Computed values

rutile-structured TiO<sub>2</sub> with Ti-site Sn substitution (1 in 16 f.u.), zero applied stress by r2SCAN+rVV10 (remark: not checked against measurements) => formation energy ΔE<sub>f</sub> with respect to 0.937 TiO<sub>2</sub> + 0.063 SnO<sub>2</sub>, both in the rutile structure 20.3 meV per formula unit